{"formula": "Ir3Co", "sg": "I4/mmm", "case": "+2% uniaxial strain along [001], other dimensions held", "xc": "LDA", "remark": "doubtful", "magnetocrystalline anisotropy (positive for an easy axis) [meV/atom]": -0.101, "magnetocrystalline anisotropy per volume (positive for an easy axis) [MJ/m³]": -1.225, "orbital moment of the most magnetic element [μB]": 0.000, "energy relative to the unstrained cell [meV/atom]": 9.832, "uniaxial stress, positive in tension [GPa]": 11.38}
{"formula": "BaYMn4P4", "sg": "P4/mmm", "case": "at 3 GPa", "xc": "LDA", "remark": "doubtful", "magnetocrystalline anisotropy (positive for an easy axis) [meV/atom]": -0.004, "magnetocrystalline anisotropy per volume (positive for an easy axis) [MJ/m³]": -0.042, "orbital moment of the most magnetic element [μB]": 0.005}
{"formula": "FeIr4In3", "sg": "P4/mmm", "case": "+1.2% biaxial strain in the (001) plane", "xc": "PBEsol", "remark": "doubtful", "magnetocrystalline anisotropy (positive for an easy axis) [meV/atom]": 0.293, "magnetocrystalline anisotropy per volume (positive for an easy axis) [MJ/m³]": 2.963}
{"formula": "Pt4Co4Ge", "sg": "I4/mmm", "xc": "PBEsol", "remark": "doubtful", "magnetocrystalline anisotropy (positive for an easy axis) [meV/atom]": 0.284, "magnetocrystalline anisotropy per volume (positive for an easy axis) [MJ/m³]": 3.509}
{"formula": "Hf3VNi4", "sg": "P4/mmm", "xc": "N12", "remark": "doubtful", "magnetocrystalline anisotropy (positive for an easy axis) [meV/atom]": 0.015}
{"formula": "MnPtNi2", "sg": "P4/mmm", "case": "on the lattice of MnPtPd2", "xc": "PBEsol", "remark": "doubtful", "magnetocrystalline anisotropy (positive for an easy axis) [meV/atom]": 0.210, "magnetocrystalline anisotropy per volume (positive for an easy axis) [MJ/m³]": 2.355}
{"formula": "MnAuCu", "sg": "I4mm", "xc": "PBEsol", "remark": "doubtful", "magnetocrystalline anisotropy (positive for an easy axis) [meV/atom]": -0.133}
{"formula": "CoPd5", "sg": "P-6m2", "xc": "LDA", "remark": "doubtful", "magnetocrystalline anisotropy (positive for an easy axis) [meV/atom]": 0.035, "magnetocrystalline anisotropy per volume (positive for an easy axis) [MJ/m³]": 0.400}
{"formula": "CaFeSb2", "sg": "P4/nmm", "case": "at 1 GPa", "xc": "PBEsol", "remark": "doubtful", "magnetocrystalline anisotropy (positive for an easy axis) [meV/atom]": -0.063}
{"formula": "Fe2PtB2", "sg": "P4/mbm", "case": "on the lattice of Fe2NiB2", "xc": "PBEsol", "remark": "doubtful", "magnetocrystalline anisotropy (positive for an easy axis) [meV/atom]": -0.248, "magnetocrystalline anisotropy per volume (positive for an easy axis) [MJ/m³]": -4.815}
{"formula": "ZrCrPt6", "sg": "P4/mmm", "case": "on the lattice of VCrPt6", "xc": "PBEsol", "remark": "doubtful", "magnetocrystalline anisotropy (positive for an easy axis) [meV/atom]": 0.011}
{"formula": "murdochite-type Mg6MnO8", "xc": "PBEsol", "magnetocrystalline anisotropy (positive for an easy axis) [meV/atom]": 0.000, "magnetocrystalline anisotropy per volume (positive for an easy axis) [MJ/m³]": 0.000, "Poisson's ratio (Hill average)": 0.207, "longitudinal speed of sound in a polycrystal [km/s]": 8.837, "transverse speed of sound in a polycrystal [km/s]": 5.372, "elastic Debye temperature [K]": 827.0}